Compound	System	Method	Remark	ΔE per atom relative to bulk metal [eV]
a 5-atom Co cluster on Cu(100)	lowest form found, unreacted with the surface	r2SCAN+rVV10	this method missed its lab check; the reference is hcp Co, though this method puts fcc lower	1.02